ZnIn2S4 (P-42m) by LDA -> effective mass of electrons 0.17 m_e
In₄Al₃P₆As (R3m), neutral phosphorus on the indium site (PIn) (site 2 of 4), 42-atom cell, chemical potentials of the pure elements by r2SCAN+D3(BJ)-ATM -> energy of formation 2.65 eV
Zr₅FeSb₃ (P6₃/mcm), substitutional tin on the antimony site (SnSb), 1/12 substitution by PBEsol+DMFT -> largest lasting magnetic moment of any d shell in the paramagnetic regime 1.306 μB, largest instantaneous d-shell magnetic moment 2.076 μB
ordered CdS₀.₂Te₀.₈ (I4̄m2) by DD-r2SCANH -> calculated widest DOS gap near the Fermi level E_F 1.773 eV, calculated E_gap (HOMO-LUMO) 1.773 eV
MoN (P3m1), substitutional bromine on the nitrogen site (BrN), 1/18 substitution by MACE-MPA-0 (machine-learned potential) -> energy of substitution 5.73 eV
Mg₄NiAu₂ (R3̄m) by PBEsol -> compression modulus 77 GPa
MgCd₂Se₃ (Cc) by PBEsol -> effective mass of electrons 0.11 m_e
Cd4Hg2Se5Te (P3m1), Ga substituting for Hg (site 2 of 2), 1 in 6 by PBEsol -> energy of substitution -0.28 eV
Y₃Sc₅N₈ (Cm), substitutional arsenic on the nitrogen site (AsN) (site 4 of 8), 1/16 substitution by r2SCAN+SOC (remark: doubtful: it includes the strain energy of another functional's geometry) -> energy of substitution 4.05 eV
ordered Hf₂.₅Zr₀.₅PAs (Amm2) by r2SCAN+D3(BJ)+SOC (remark: doubtful: it includes the strain energy of another functional's geometry) -> ΔH_mix relative to Hf₃PAs (Cmcm) and Zr₃PAs (Cmcm) 7.675 meV per atom
Y₅Sc₄Rh₄ (I4/m) by PET-MAD-S 1.6 (machine-learned potential) -> V/N 22.7 Å^3/atom
ordered In₀.₅Al₀.₅As₀.₅Sb₀.₅ (Pmmn), (100) face, thickness t = 22.5 Å by r2SCAN (remark: doubtful: it includes the strain energy of another functional's geometry) -> surface energy γ 0.24 J/m2
SrAg₅In (I4̄m2), (100) face, thickness t = 7.2 Å by r2SCAN+D4 -> DOS near E_F (about ±0.2 eV) 0.333 states/eV per atom
4Hc-TaSe2 (P63mc) by r2SCAN+rVV10 -> DOS near E_F (about ±0.4 eV) 0.635 states/eV per atom
NiTe (R3m), 2D form, 2 layers thick by r2SCAN+D3(BJ) -> mean nearest-neighbor separation 2.468 Å, thickness between the outermost atoms 10.24 Å, avg. interlayer spacing 6.677 Å
AlSiCN (P3m1), (11-20) surface, 7.7 Å film by PET-OMat-S (machine-learned potential) -> surface energy γ 2.41 J/m2